Crystal  Case  Method  Remark  Result
amorphous HfO2 with 6.7×10¹⁴ OH/cm²  reaction O-H* + HfCl4 → O-HfCl3* + HCl at a full inhibitor layer of isopropanol (bound by iPrOH + OH* → C3H7O* + H2O; 5.0 per nm²), 1.19 nm² cell  optB88-vdW//r2SCAN+rVV10  not checked against measurements; includes a rearrangement of the surface; one patch of a glass that a learned potential made; other bonds change too  reaction energy (from the separated reactants to the adsorbed products) -0.86 eV; reaction energy (from the separated reactants to the separated products) -0.48 eV
clean W(110)  reaction Mo(PhEt)2 → C16H19Mo* + H* (by C-H scission; Mo(PhEt)2 = bis(ethylbenzene)molybdenum) at a full inhibitor layer of butanethiol (bound by BuSH → C4H9S* + ½ H2; 6.1 per nm²), 1.48 nm² cell, gas at 10 Pa  transition-state theory on r2SCAN+rVV10  not checked against measurements; a structure isn't fully relaxed; from a constrained structure, not a true saddle; the final products' energy is unknown; the inhibitors move aside, over an unknown barrier; with estimated vibrations  log10 of the net rate per site in s⁻¹, ignoring competing reactions (150 °C) -66.4; log10 of the net rate per site in s⁻¹, ignoring competing reactions (250 °C) -54.3; log10 of the net rate per site in s⁻¹, ignoring competing reactions (350 °C) -46.0
bare Ru(0001)  reaction HfCp2Me2 → C12H15Hf* + H* (by C-H scission; HfCp2Me2 = bis(cyclopentadienyl)dimethylhafnium) at a full inhibitor layer of butanal (bound by butanal → C4H7O* + ½ H2; 3.8 per nm²), 1.57 nm² cell, gas at 10 Pa  transition-state theory on optB88-vdW//r2SCAN+rVV10  not checked against measurements; the inhibitors move aside, over an unknown barrier; with estimated vibrations  log10 of the rate constant of the reaction from the adsorbed state in s⁻¹ (250 °C) -4.8
clean Cu(111)  reaction C12H28NSi* + H2O → SiMe2(nOct)(NMe2) + OH* at a full inhibitor layer of (dimethylamino)dimethyl(octyl)silane (bound by SiMe2(nOct)(NMe2) → SiC12H28N* + ½ H2; 1.3 per nm²), 1.48 nm² cell  RPBE//r2SCAN+rVV10  r2SCAN+rVV10 missed its lab check on layers' densities and losses; crowded by its periodic images  activation barrier (from the adsorbed state) 1.16 eV; transition-state energy (relative to the separated reactants) 1.25 eV
clean TiN(100)  reaction Mo(CO)6 → Mo(CO)5* + CO* at a full inhibitor layer of octylphosphonic acid (bound by OctPO3H2 → PC8H18O3* + ½ H2; 5.0 per nm²), 1.78 nm² cell  optB88-vdW//r2SCAN+rVV10  not checked against measurements; a surface atom is drawn up, over an unknown barrier; from a constrained structure, not a true saddle  transition-state energy (relative to the separated reactants) 5.32 eV; activation barrier (from the adsorbed state) 5.89 eV; shift of the transition-state energy by the inhibitor (inhibited less uninhibited surface, each at its best site) 6.14 eV
α-cristobalite SiO2(101) with 4.9 Si-H per nm²  reaction Si-H* + Hf(MeCp)2Me(OMe) → Si-Hf(MeCp)2(OMe)* + CH4 (Hf(MeCp)2Me(OMe) = methoxo(methyl)bis(methylcyclopentadienyl)hafnium), 1.63 nm² cell  r2SCAN+rVV10  not checked against measurements  reaction energy (from the separated reactants to the adsorbed products) -0.95 eV; reaction energy (from the separated reactants to the separated products) -0.79 eV; desorption energy of the gaseous product 0.17 eV